Simulation summary

r²SCAN+rVV10 run on Al-doped W(110) with 0.25 ML Al substituted in the surface layer (remark: the added element's arrangement is assumed) finished: d-band centre of top-layer W relative to the Fermi level = 0.07 eV
r2SCAN run on InGaZnO4 in the amorphous state, In atom (bonded to 5 O; 3.52 Å from the defect) at interstitial H (charge -1; as H on metal; nearest metals Ga at 1.6 Å, Zn at 1.8 Å, Ga at 2.9 Å, In at 3.0 Å and Ga at 3.2 Å) (remark: such values missed their lab check, which had only other elements; a learned potential made the glass; usually not the lowest form at this charge) finished: quadrupole coupling C_Q of ¹¹⁵In = 131 MHz, field-gradient asymmetry η = 0.37
transition-state theory on ωB97M-V//r²SCAN+rVV10 run on amorphous HfO2 with 6.7 OH per nm², reaction [C6H6N]* + Ru(tmm)(CO)3 → [C6H6N]Ru(tmm)(CO)2* + CO (Ru(tmm)(CO)3 = tricarbonyl(trimethylenemethane)ruthenium) at a full inhibitor layer of aniline (bound by aniline + OH* → C6H6N* + H2O; 4.2 per nm²), less one molecule per cell,, 1.19 nm² cell, gas at 10 Pa (remark: not checked against measurements; from a constrained structure, not a true saddle; one patch of a glass that a learned potential made; with estimated vibrations) finished: log10 of the rate constant of the reaction from the adsorbed state in s⁻¹ (250 °C) = -9.6
r2SCAN run on amorphous In-Ga-Zn oxide (In:Ga:Zn = 5:1:6), O atom (neighbours Zn at 1.93 Å (which has 4 O), In at 2.07 Å (5 O), In at 2.12 Å (5 O)), defect-free, quenched sample 4 (remark: not checked against measurements; a learned potential made the glass) finished: initial-state O 1s binding-energy shift (relative to its element's mean in the defect-free film) = -0.16 eV
HSE06 (partly with r²SCAN force constants) + T-matrix and Boltzmann transport run on wurtzite AlN, Ba substitutional on Al, charge -1, no free-carrier scattering, 1e20 defects/cm³ (remark: the same calculation in r2SCAN missed its lab check on dopants that give free carriers; the defect's scattering is probably a little low; from a small supercell, whose images affect the defect strongly) finished: lattice thermal conductivity at 300 K (perpendicular to c) = 97.7 W/(m K), lattice thermal conductivity at 300 K (along c) = 104 W/(m K)
r²SCAN on r²SCAN+rVV10 geometries run on pristine Mo(110), Cl atom (bonded to 3 Mo of the surface; one of 2 alike) of the adsorbed product of the step MoCl4* → MoCl3* + Cl* (earlier: MoCl5 dissociates at its bond to Cl), coverage 0.89 per nm² (remark: the product may have lower forms) finished: Bader charge of Cl (ground state) = -0.62 e, Bader charge of Cl (with the core hole, counting its charge) = -0.10 e, adsorbate's gain of Bader electrons with the core hole (which overstates the charge transfer) = 0.57, range of the initial-state Cl 2p3/2 shifts over the like atoms (highest less lowest) = 0.06 eV
r²SCAN+rVV10 run on polar orthorhombic (Pca21) ZrO2 with Ti on 6.25% of the cation sites, (001) film at 0% biaxial strain, one quasi-random Zr30Ti2O64 cell, uniform polarization reversal with the polar and spacer layers swapping roles finished: mean travel of the anions relative to the cations = 0.557 Å, effective charge of an anion over its travel = -1.97 e
transition-state theory on optB88-vdW//r²SCAN+rVV10 run on bare Ru(0001) surface, reaction Ru(EtCp)2 → C14H17Ru* + H* (by C-H scission; Ru(EtCp)2 = bis(ethylcyclopentadienyl)ruthenium) at a full inhibitor layer of 1,3-dimethylimidazol-2-ylidene (bound by IMe → C5H7N2* + ½ H2; 3.8 per nm²), less one molecule per cell,, 1.57 nm² cell, gas at 10 Pa (remark: not checked against measurements; assumes that the H is carried off; with estimated vibrations) finished: log10 of the net rate per site in s⁻¹, ignoring competing reactions (150 °C) = -0.3, log10 of the net rate per site in s⁻¹, ignoring competing reactions (250 °C) = -0.6, log10 of the net rate per site in s⁻¹, ignoring competing reactions (350 °C) = -0.7
HSE06 on r²SCAN+rVV10 geometries run on Y-doped m-ZrO2 (space group P21/c), 6.25 cat.% Y, with 1.56% compensating and 3.12% uncompensated vacancies on the O sites, stress-free, one quasi-random Zr30Y2O61 cell (remark: not checked against measurements) finished: highest filled level relative to the polar Pca21 phase's (aligned at the anions) = -0.47 eV, lowest empty level relative to the polar Pca21 phase's (aligned at the anions) = -0.21 eV
HSE06-D3(BJ)//r²SCAN+rVV10 run on methylated amorphous SiO2 (a model of SiOCH), with 2.8 Si-CH3 and 1.4 OH per nm², reaction O-H* + Ru(EtCp)(NC4H4) → O-Ru(EtCp)* + pyrrole (Ru(EtCp)(NC4H4) = (ethylcyclopentadienyl)(pyrrolyl)ruthenium) at a full inhibitor layer of acetic acid (bound by AcOH + OH* → C2H3O2* + H2O; 0.7 per nm²), 1.45 nm² cell (remark: not checked against measurements; one patch of a glass that a learned potential made; the slab may have a lower form) finished: reaction energy (from the separated reactants to the adsorbed products) = 0.53 eV, reaction energy (from the separated reactants to the separated products) = 1.38 eV
HSE06+rVV10 on r²SCAN+rVV10 geometries run on single Mo atom on freestanding pristine monolayer 1H-MoSe2, where it lands, in a periodic sheet of 81 atoms finished: highest filled level relative to the vacuum (on the atom's side) = -4.31 eV, lowest empty level relative to the vacuum (on the atom's side) = -3.76 eV
DLPNO-CCSD(T)/CBS//B3LYP-D4 plus ωB97M-V/SMD solvation run on reaction SiH2(CH3)(SiH2OH) + H2O → SiH3(CH3) + SiH2(OH)2 in aqueous solution, undissociated molecules at 1 mol/L in pure water, no explicit solvent (remark: checked against only a few measurements) finished: Gibbs energy of reaction at 25 °C = -117.5 kJ/mol
ωB97M-V//ωB97X-D3(BJ) run on gas-phase dissociative ionization e⁻ + TaEtCl2 → TaEtCl + Cl⁺ + 2 e⁻ (remark: not checked against measurements; a ground state's spin is unsure) finished: thermochemical threshold energy at 0 K = 17.65 eV
r²SCAN-D4//ωB97X-D3(BJ) run on the gas-phase dissociative ionization e⁻ + In(OAc)3 → In(OAc)2 + OAc⁺ (rearranged) + 2 e⁻ (remark: not checked against measurements) finished: thermochemical threshold energy at 0 K = 11.80 eV
ωB97M-V//PBE0-D3(BJ) in PySCF run on gas-phase reaction Al(dmap)Cl2 → Al(dmap)Cl + Cl, dmap: 1-dimethylamino-2-propoxide (remark: not checked against measurements) finished: reaction enthalpy at 298 K = 539.3 kJ/mol
HSE06-D3(BJ)//r²SCAN+rVV10 run on Si(100)-(2×1) surface with one OH and one H per dimer and all OH groups aligned on one side of the row, reaction O-H* + MoO2Cl2 → O-MoO2Cl* + HCl at a full inhibitor layer of (dimethylamino)trimethylsilane (bound by SiMe3(NMe2) + H* → SiC3H9* + C2H7N; 3.4 per nm²), less one molecule per cell,, 1.18 nm² cell (remark: not checked against measurements) finished: reaction energy (from the separated reactants to the separated products) = -0.55 eV
HSE06 + transition-state theory with r²SCAN prefactors run on O vacancy capturing one H in amorphous In-Ga-O (In:Ga = 2:1), mean over sites (remark: a learned potential made the glass; not checked against measurements; in r2SCAN it would probably ionise first at some sites) finished: log10 of the lowest-barrier hop's rate per second (charge +1, H moves among the metals, at 100 °C) = -10.0, log10 of the lowest-barrier hop's rate per second (charge +1, H moves among the metals, at 250 °C) = -3.3, log10 of the lowest-barrier hop's rate per second (charge +1, H moves among the metals, at 400 °C) = 0.5
ωB97M-V//ωB97X-D3(BJ) run on the gas-phase dissociation GeClI3⁻ → GeI3⁻ + Cl (remark: not checked against measurements) finished: dissociation energy at 0 K = 2.26 eV
ωB97M-V/SMD//B3LYP-D4 with no outer waters run on [HfF7]³⁻ anion in water, capped trigonal prismatic, singlet finished: HOMO energy = -10.634 eV, LUMO energy (may be a diffuse state) = 1.189 eV, continuum solvation energy = -1821.9 kJ/mol, dipole moment (about the center of mass) = 1.01 D
RPBE//rev-vdW-DF2 run on the reaction Rh(cod)Cp(g) + 13 NH3(g) → Rh(s) + 13 HCN(g) + 43/2 H2(g), cod: 1,5-cyclooctadiene (remark: this method missed its lab check, putting depositions too far uphill) finished: electronic reaction energy = 25.77 eV, reaction free energy with each gas at 1 bar (200 °C) = 7.43 eV, reaction free energy with each gas at 1 bar (300 °C) = 4.64 eV, reaction free energy with each gas at 1 bar (400 °C) = 1.80 eV
PBEsol run on polar orthorhombic (Pca21) Hf0.5Zr0.5O2 with Gd on 6.25% of the cation sites, Ga on 6.25% of the cation sites and compensating vacancies on 3.12% of the O sites, stress-free, one quasi-random Hf14Zr14Gd2Ga2O62 cell (remark: not checked against measurements) finished: mean optical permittivity = 5.19
transition-state theory on ωB97M(2)//PBE0-D3(BJ) run on gas-phase reaction Zr(NiPr2)(OMe)3 → ZrH(OMe)3 + iPrN=CMe2 (remark: not checked against measurements; the saddle lies below the separated products) finished: log10 of the high-pressure rate constant in s⁻¹ (200 °C) = -5.4, log10 of the high-pressure rate constant in s⁻¹ (300 °C) = -2.2, log10 of the high-pressure rate constant in s⁻¹ (400 °C) = 0.0
ωB97M-V//ωB97X-D3(BJ) run on gas-phase dissociative ionization e⁻ + SeCl(SMe) → SeCl⁺ + SMe + 2 e⁻ (remark: not checked against measurements) finished: thermochemical threshold energy at 0 K = 11.72 eV
transition-state theory on PBE0-D3(BJ) run on gas-phase reaction Sb(NEt2)3 → Sb(NHEt)(NEt2)2 + C2H4 (remark: not checked against measurements) finished: log10 of the high-pressure rate constant in s⁻¹ (200 °C) = -14.9, log10 of the high-pressure rate constant in s⁻¹ (300 °C) = -9.9, log10 of the high-pressure rate constant in s⁻¹ (400 °C) = -6.5
harmonic transition-state theory on r²SCAN+rVV10//rev-vdW-DF2 run on formation of SiBrI* and an adsorbed bromine atom from SiBr2I* on silicon-terminated C49-type TiSi2(021) (Miller indices for a < c < b) (remark: the same calculation in rev-vdW-DF2 missed its lab check on barriers; the surface itself rearranges; the barrier may be far too high, as the path may not begin at the reactant's lowest pose) finished: log10 of the backward rate constant in s⁻¹ (300 °C, per site at unit coverages) = 1.5
PBE0-D3(BJ)/SMD//B3LYP-D4 run on the aqueous cleavage of the Si-O bond of Si(OH)3-OSi(OH)3 (a cluster model of SiO2) by HF with H3PO4, 3 further explicit waters, etchant at 1 mol/L, its parts already together, associative path (remark: this method missed its lab check) finished: Gibbs energy barrier at 25 °C (largest rise from the reactants or any minimum reached first) = 54.4 kJ/mol, log10 of the Eyring rate per bond in s⁻¹ (25 °C, 1 mol/L of preassociated etchant) = 3.3
r²SCAN+rVV10 run on P21/c monoclinic HfO2 with 6.25% Gd and 3.12% Si cation-site substitution and 1.56% compensating O-site vacancies, stress-free, one quasi-random Hf29Gd2SiO63 cell (remark: not checked against measurements) finished: shortest edge of the pseudocubic cell = 5.121 Å, middle edge of the pseudocubic cell = 5.184 Å, longest edge of the pseudocubic cell = 5.307 Å
r2SCAN run on β-Si3N4 (#176), C–Ge defect pair (C_Si–Ge_Si), charge -2, C1 symmetry, local vibrational mode: the highest of 2 found about its light atoms, in a phonon gap (remark: its lab check passed, but had no case like this; further local modes may be missing; may lie within the host's longitudinal optical band) finished: harmonic wavenumber = 775 cm-1, harmonic wavenumber (¹³C in place of ¹²C at the defect's C) = 765 cm-1
r²SCAN+rVV10 run on MoCl5 adsorbed on diamond(100)-(2×1), with one H on each dimer atom, coverage 0.99 per nm², intact (remark: the gap nearly closes, so it's sensitive to the cell and method) finished: shortest nonbonded distance from adsorbate Cl to surface H = 2.77 Å, largest change in Mo-Cl bond length on adsorption = 0.058 Å
optB88-vdW//r²SCAN+rVV10 run on a-Al2O3 with a surface OH coverage of 7.2 per nm², reaction MoCl5 → MoCl4* + Cl* (with one of the surface's O pulled off it and onto the Mo in the product's settled form, so that the unit has no bond to the surface), 1.11 nm² cell (remark: not checked against measurements; one patch of a glass that a learned potential made; other bonds change too; the slab has a lower form) finished: reaction energy (from the separated reactants to the adsorbed products, with the surface annealed) = -2.84 eV
PBE0-D3(BJ)/SMD//B3LYP-D4 run on rupture of the Si–N linkage of Si(NH2)(OH)2–NH2 (a molecular model of silicon nitride) by HF and H3O⁺ acting together in water, 3 further explicit waters, etchant at 1 mol/L, its parts already together, associative path (remark: this method missed its lab check) finished: Gibbs energy of the third intermediate relative to the separated reactants (adduct, 25 °C) = -94.1 kJ/mol, Gibbs energy of the fourth transition state relative to the separated reactants (Si-O breaks, 25 °C) = -80.0 kJ/mol, Gibbs energy of the fourth intermediate relative to the separated reactants (adduct, 25 °C) = -110.0 kJ/mol, Gibbs energy of the fifth transition state relative to the separated reactants (Si-N breaks and H transfer, 25 °C) = -61.7 kJ/mol, Gibbs energy of the product complex relative to the separated reactants (25 °C) = -147.0 kJ/mol
binary-encounter-Bethe (BEB) theory on Hartree-Fock orbitals with an ωB97M-V threshold run on gaseous FeOCl2, name: dichlorooxoiron (remark: not checked against measurements; its ionization threshold is unsure; Hartree-Fock's electronic state may differ from DFT's) finished: peak total electron-impact ionization cross section = 9.52 Å², electron energy at the peak of the ionization cross section = 81 eV